Na6Pb3P4S16 in R3m
functional: HSE06
calculated Eg^dir: 3.30 eV
calculated electronic band gap Eg with SOC included: 2.88 eV
calculated spin-orbit-corrected direct band-gap energy: 2.91 eV
experiment: Na6Pb3P4S16 (β, cubic): band gap 2.57 eV

monoclinic Cd(O₂)Cl₂ in C2/m
functional: HSE06
calculated Eg^dir: 4.97 eV

rhombohedral Cs₄KLiFe₂F₁₂ in R3̄m
functional: HSE06
calculated Eg^dir: 5.37 eV

orthorhombic LiAgUTe₃ in Cmcm
functional: HSE06
calculated Eg^dir: 1.37 eV